Computed values

monoclinic Rb5TlCl2Br4 [Cm] by r²SCAN → mixing enthalpy with respect to P-3m1 Tl3ClBr2 and P-3m1 Rb3ClBr2 1.389 meV atom⁻¹